DFT results

## zincblende SiSn
GFN1-xTB (tight binding) results
volume: 27 Å^3/atom

## Cr₄MoN₅ (R-3m)
PBEsol results
computed electronic band gap: 0.0 eV